Simulation summary

Q: What does DD-RSH-CAM give for interstitial Pt in ceria (CeO2) (space group Fm-3m) (remark: a lower state may be missing; spin-orbit coupling matters here, and is left out; less sure for a partly filled d or f shell; r2SCAN misplaces the host's 4f levels; a charge may not be stable; an unsure finite-size correction; this method missed its lab check)?
A: The (6+/5+) CTL above the VBM is 0.26 eV and the (6+/5+) CTL below the CBM is 4.87 eV.

Task: estimate the PBEsol at r2SCAN's lattice result for Sn on C's site next to interstitial C in C (space group Fd-3m) (charge -2, Cs symmetry, local vibrational mode: the highest of 6 found about its light atoms, mainly a stretch of C-C) (remark: the defect has a further local mode, which wasn't calculated).
Answer: vibrational frequency in the harmonic approximation 1841 cm^-1

Task: estimate the r2SCAN molecular dynamics result for the recoil ejection of O from the surface of unterminated α-Al2O3(1-102) (1.22 nm² slab at 0 K, O launched at 13.66 eV along the outward normal from 0.92 Å below the top atom, 4 bonds to substrate Al, single run).
Answer: O kinetic energy perpendicular to the surface at 42.47 fs 2.02 eV, O kinetic energy perpendicular to the surface at 54.51 fs 1.24 eV, O kinetic energy perpendicular to the surface at 67 fs 0.82 eV, O kinetic energy perpendicular to the surface at 84.7 fs 0.54 eV and O kinetic energy perpendicular to the surface at 105.7 fs 0.38 eV

Q: What does r2SCAN+rVV10 give for the etch step CH3F(g) → CH3 (on 3 Ni) + F (on 3 Ni) (CH3F breaking its C-F bond) on uncovered Ni(111) surface (periodic surface cell, 0.83 nm² in area) (remark: not checked against measurements)?
A: The reactant adsorption energy before reaction (negative means binding) is -0.34 eV and the reaction energy relative to the separated reactants is -1.64 eV.